First-principles data

- NbP [I41md], (110) surface, 8.2 Å film: PBEsol γ_surf 2.49 J/m²
- beta-MoGe2 [I4/mmm], (110) surface, 7.1 Å film: PET-OMAD-S (machine-learned potential) γ_surf 1.66 J/m²
- tetragonal LaNi₂Ge₂(100) slab [I4/mmm], d_slab = 4.2 Å: LDA (remark: doubtful: it includes the strain energy of another functional's geometry) γ_surf 1.46 J/m²
- orthorhombic IrRh(110) slab [Pmmm], d_slab = 8.9 Å: PET-OMAD-S (machine-learned potential) γ_surf 2.41 J/m²
- monoclinic Au₅Ag(110) slab [C2/m], d_slab = 5.4 Å: PBE (remark: doubtful: it includes the strain energy of another functional's geometry) γ_surf 0.98 J/m²
- trigonal Ba₂TiNbS₆(101̄0) slab [P3̄m1], d_slab = 17.5 Å: WC (remark: doubtful: it includes the strain energy of another functional's geometry) γ_surf 0.34 J/m²
- hexagonal MoN (molybdenum mononitride) [P6₃/mmc], (112̄0) facet, d_slab = 7.1 Å: r2SCAN γ_surf 2.58 J/m²
- FeB-type hafnium monosilicide(010) slab, d_slab = 5.6 Å: PBEsol γ_surf 2.09 J/m²
- argutite (germanium dioxide), (110) facet, d_slab = 15.9 Å: PBE γ_surf 0.82 J/m²
- GeSn2N4 [P21/m], (010) surface, 6.6 Å film: MACE-MPA-0 (machine-learned potential) γ_surf 1.30 J/m²
- trigonal WAlN₂(112̄0) slab [P3m1], d_slab = 8.9 Å: MACE-MPA-0 (machine-learned potential) γ_surf 1.40 J/m²
- tetragonal LaRu₂P₂(101) slab [I4/mmm], d_slab = 3.8 Å: PET-MAD-S 1.6 (machine-learned potential) γ_surf 1.68 J/m²
- monoclinic Ga₃AlAs₄(010) slab [Cm], d_slab = 6.1 Å: PET-MAD-S 1.6 (machine-learned potential) γ_surf 0.77 J/m²
- rhombohedral Pb₂SSe(112̄0) slab [R3̄m], d_slab = 4.3 Å: PBE γ_surf 0.17 J/m²
- wurtzite aluminum phosphide(101̄0) slab, d_slab = 10.0 Å: PBE (remark: doubtful: it includes the strain energy of another functional's geometry) γ_surf 0.79 J/m²
- tetragonal AgO₄I(110) slab [I4̄2m], d_slab = 14.7 Å: r2SCAN (remark: doubtful: it includes the strain energy of another functional's geometry) γ_surf 0.15 J/m²
- RuNiSi2 [P21], (001) surface, 4.6 Å film: MACE-MPA-0+D3(BJ) (machine-learned potential) γ_surf 2.34 J/m²
- monoclinic FeTi₂S₄(001) slab [C2/m], d_slab = 15.0 Å: PBEsol (remark: doubtful: it includes the strain energy of another functional's geometry) γ_surf 1.76 J/m²
- trigonal In₂AlP₂As(112̄0) slab [P3m1], d_slab = 6.1 Å: PET-OMAD-S+D3(BJ) (machine-learned potential) γ_surf 0.96 J/m²
- orthorhombic Al₃P₂As(100) slab [Imm2], d_slab = 3.9 Å: revPBE+D3(BJ) (remark: doubtful: it includes the strain energy of another functional's geometry) γ_surf 1.10 J/m²
- trigonal Li₂SnN₂(112̄0) slab [P3̄m1], d_slab = 9.8 Å: PET-MAD-S 1.6 (machine-learned potential) γ_surf 1.55 J/m²
- TiN (titanium nitride), (001) facet, d_slab = 6.3 Å: LDA γ_surf 1.75 J/m²
- low quartz (silica), (0001) facet, d_slab = 5.5 Å: PBE (remark: doubtful: it includes the strain energy of another functional's geometry) γ_surf 2.21 J/m²; vs experimental value: SiO2 (quartz, P3121): mean surface energy = 0.78 J/m² (powder)
- rhombohedral GaAl(101̄0) slab [R3̄m], d_slab = 8.3 Å: PET-OMat-S (machine-learned potential) γ_surf 0.59 J/m²
- tetragonal hafnium oxide(100) slab, d_slab = 5.3 Å: PBE (remark: doubtful: it includes the strain energy of another functional's geometry) γ_surf 1.65 J/m²
- rhombohedral In₄NP₃(112̄0) slab [R3m], d_slab = 10.2 Å: SevenNet-l3i5 (machine-learned potential) γ_surf 0.44 J/m²
- ZrTiO4 [C2], (100) surface, 4.9 Å film: rigid-ion Morse (force field) (remark: doubtful) γ_surf 1.76 J/m²
- hexagonal TiClF(112̄0) slab [P6₃/mmc], d_slab = 8.1 Å: PBEsol (remark: doubtful: it includes the strain energy of another functional's geometry) γ_surf -0.18 J/m²
- orthorhombic MnFe₃(010) slab [Cmmm], d_slab = 3.9 Å: LDA (remark: doubtful: it includes the strain energy of another functional's geometry) γ_surf 3.02 J/m²
- hawleyite (cadmium sulfide), (110) facet, d_slab = 18.8 Å: Stillinger-Weber (force field) γ_surf 0.92 J/m²
- body-centered cubic gold(110) slab, d_slab = 11.7 Å: EAM (force field) γ_surf 1.21 J/m²; vs experimental value: Au (fcc, Fm-3m): mean surface energy = 1.4 J/m²
- orthorhombic FeB (iron monoboride) [Pnma], (001) facet, d_slab = 7.9 Å: LDA γ_surf 3.67 J/m²